DFT results

With r2SCAN+U, we obtain for AgNiF6 in P21/c (calculated at 600 K) a percentage ratio of third-order to harmonic forces under classical thermal sampling of 29, a 4ph percentage of the scattering rate of heat-carrying modes of 14 and a percentage contribution of tunneling to thermal conductivity of 18.
Calculations on aluminium tantalate in P21/c (calculated at 600 K) with DFT-r2SCAN yield a percentage ratio of third-order to harmonic forces under classical thermal sampling of 18, a 4ph percentage of the scattering rate of heat-carrying modes of 13 and a percentage contribution of tunneling to thermal conductivity of 18.
With DFT-r2SCAN, we obtain for lithium orthoniobate in Pmn21 (calculated at 600 K) a percentage ratio of third-order to harmonic forces under classical thermal sampling of 24, a 4ph percentage of the scattering rate of heat-carrying modes of 11 and a percentage contribution of tunneling to thermal conductivity of 10.
Calculations on cubic lithium zinc antimonide (calculated at 300 K) with DFT-r2SCAN yield a percentage ratio of third-order to harmonic forces under classical thermal sampling of 27, a 4ph percentage of the scattering rate of heat-carrying modes of 14 and a percentage contribution of tunneling to thermal conductivity of 1.
Calculations on Tb2GeB2O8 in Pbcn (calculated at 600 K) with DFT-r2SCAN yield a percentage ratio of third-order to harmonic forces under classical thermal sampling of 17, a 4ph percentage of the scattering rate of heat-carrying modes of 8 and a percentage contribution of tunneling to thermal conductivity of 20.
Calculations on CoGaAlO4 in P41 (at 300 K) with r2SCAN+U yield a percentage ratio of third-order to harmonic forces under classical thermal sampling of 14, a 4ph percentage of the scattering rate of heat-carrying modes of 2 and a percentage contribution of tunneling to thermal conductivity of 2.
With r2SCAN+U, we obtain for BiFeO4 in I41md (calculated at 600 K) a percentage ratio of third-order to harmonic forces under classical thermal sampling of 22, a 4ph percentage of the scattering rate of heat-carrying modes of 8 and a percentage contribution of tunneling to thermal conductivity of 10.
Calculations on BaCuS3 in P21 (calculated at 300 K) with r2SCAN+rVV10 yield a percentage ratio of third-order to harmonic forces under classical thermal sampling of 25, a 4ph percentage of the scattering rate of heat-carrying modes of 8 and a percentage contribution of tunneling to thermal conductivity of 5.
With r2SCAN+U+rVV10, we obtain for vanadium(III) chloride in P-1 (calculated at 600 K) a percentage ratio of third-order to harmonic forces under classical thermal sampling of 27, a 4ph percentage of the scattering rate of heat-carrying modes of 17 and a percentage contribution of tunneling to thermal conductivity of 11.
With r2SCAN+rVV10, we obtain for MnSeS in R3m (calculated at 300 K) a percentage ratio of third-order to harmonic forces under classical thermal sampling of 18, a 4ph percentage of the scattering rate of heat-carrying modes of 8 and a percentage contribution of tunneling to thermal conductivity of 0.00.
Calculations on Bi3FeO7 in P21 (calculated at 300 K) with r2SCAN+U yield a percentage ratio of third-order to harmonic forces under classical thermal sampling of 16, a 4ph percentage of the scattering rate of heat-carrying modes of 8 and a percentage contribution of tunneling to thermal conductivity of 21.
With DFT-r2SCAN, we obtain for SrMgB2O5 in P21/c (calculated at 600 K) a percentage ratio of third-order to harmonic forces under classical thermal sampling of 19, a 4ph percentage of the scattering rate of heat-carrying modes of 24 and a percentage contribution of tunneling to thermal conductivity of 46.